1. TiCrC2 [P63/mmc]: DFT (PBEsol) cell volume per atom 9 Å³ per atom